Simulation summary

With r2SCAN meta-GGA, we obtain for ordered Sc1.5Al0.5N in #194 a Sc-3d N(EF) per eV per Sc atom of 0.53, an Al-3p N(EF) per eV per Al atom of 0.32 and a N-2p N(EF) per eV per N atom of 0.024.

With r2SCAN meta-GGA, we obtain for Fe3RhPt2 in #123 a Fe-3d N(EF) per eV per Fe atom of 0.63, a Rh-4d N(EF) per eV per Rh atom of 0.43 and a Pt-5d N(EF) per eV per Pt atom of 0.25.

Calculations on Cu2Au3Al in Cmmm with r2SCAN meta-GGA yield a Cu-3d N(EF) per eV per Cu atom of 0.10, an Au-5d N(EF) per eV per Au atom of 0.078 and an Al-3p N(EF) per eV per Al atom of 0.32.

Calculations on ordered Ba0.5Sr0.5In in #225 with r2SCAN meta-GGA yield a Ba-5d N(EF) per eV per Ba atom of 0.35, a Sr-4d N(EF) per eV per Sr atom of 0.45, an In-5s N(EF) per eV per In atom of 0.044 and an In-5p N(EF) per eV per In atom of 0.64.

With r2SCAN meta-GGA, we obtain for Ca2Ni2Ga3 in #12 a Ca-3d N(EF) per eV per Ca atom of 0.27, a Ni-3d N(EF) per eV per Ni atom of 0.38, a Ga-4s N(EF) per eV per Ga atom of 0.031 and a Ga-4p N(EF) per eV per Ga atom of 0.31.

With r2SCAN meta-GGA, we obtain for YPt2Ag in #139 an Y-4d N(EF) per eV per Y atom of 0.37, a Pt-5d N(EF) per eV per Pt atom of 0.16 and an Ag-4d N(EF) per eV per Ag atom of 0.024.

Calculations on Y4AsP2 in Cmcm with r2SCAN meta-GGA yield an Y-4d N(EF) per eV per Y atom of 0.72, an As-4s N(EF) per eV per As atom of 0.006, an As-4p N(EF) per eV per As atom of 0.051 and a P-3p N(EF) per eV per P atom of 0.054.

With r2SCAN meta-GGA, we obtain for Ca2Pd5Ga5 in Pmmm a Ca-3d N(EF) per eV per Ca atom of 0.28, a Pd-4d N(EF) per eV per Pd atom of 0.23, a Ga-4s N(EF) per eV per Ga atom of 0.040 and a Ga-4p N(EF) per eV per Ga atom of 0.43.